Simulation summary

compound  symmetry  functional  remark  formation energy per atom [eV/atom]
AgCr₄NiSe₈  F-43m  DFT (r2SCAN)  doubtful  -0.64
Na₂SrPbI₆  R3  r2SCAN+D3(BJ)  doubtful: it includes the strain energy of another functional's geometry  -1.62
TiSi₃C₄  Cm  DFT (PBEsol)  -  -0.14
InGaAl₃N₅  Imm2  revTPSS  doubtful: it includes the strain energy of another functional's geometry  -0.89
silicon mononitride  Pnnm  DFT (PBEsol)  -  -0.94
Cr₂IrAu₅  I4/mmm  PET-OMat-S (machine-learned potential)  -  0.11
RbKSe  F-43m  DFT-LDA  -  -1.11
ordered ReS₁.₂Se₀.₈  Cm  r2SCAN+D3(BJ)  -  -0.39
Au₄Ag₂ZnCd  I4/mmm  RPA@r2SCAN  -  -0.12
beryllium selenide  P4₂/mnm  DFT (PBEsol)  -  -0.74
Ti₂NbAlC₂  P3m1  DFT (r2SCAN)  -  -0.86
IrRhZnAl  F-43m  DFT (r2SCAN)  -  -0.77
Cs5AuBr4  I4/mmm  DFT (PBEsol)  -  -1.55
SnMoTe4  P-6m2  rVV10  -  -0.02
Ba₂SnTe₃  P-3m1  PET-OMat-S (machine-learned potential)  -  -1.26
VMo₂CrO₆  R3  vdW-DF-cx  doubtful: it includes the strain energy of another functional's geometry  -2.00
SrNiH₆  R-3m  RPA@r2SCAN  -  -0.22
MgCdHgTe3  Cm  r2SCAN-L  doubtful: it includes the strain energy of another functional's geometry  -0.55
Ca2MgS3  P-3m1  DFT (r2SCAN)  -  -2.17
Ba₂SnPbO₆  C2/m  DFT (PBEsol)  -  -2.04
B₃Al₃P₂Sb₄  P3m1  DFT-LDA  doubtful: it includes the strain energy of another functional's geometry  0.22
CaIrRuGe₂  I-4m2  optB86b-vdW  -  -0.59
YZrZn₆  P-6m2  MACE-MPA-0 (machine-learned potential)  -  -0.30
Pb₃GeTe₈  P422  r2SCAN+SOC  doubtful: it includes the strain energy of another functional's geometry  -0.13
SrBi2O4  C2/m  optB88-vdW  doubtful: it includes the strain energy of another functional's geometry  -1.95
Li₂GeSSe₂  Imm2  RPA@r2SCAN  -  -0.94
BaSn₃O₄  P-62c  hybrid DFT (HSE06)  -  -1.69
HgZn3S4  P-43m  PBEsol+D3(BJ)  -  -0.69
BaRh₂Zn₃  P6/mmm  DFT (r2SCAN)  -  -0.39
LaAuN  P4/nmm  DFT (r2SCAN)  -  -1.02
LuZrGe  P4/nmm  PET-OMAD-S (machine-learned potential)  -  -0.74
CsKRb₂Br₄F₄  Amm2  DFT (r2SCAN)  -  -2.01